Calculated properties

PBEsol gives MnAsTe2 in P-3m1 (SL with (m, n) = (3, 3)) a magnetic moment of 1.0 Bohr magnetons per atom.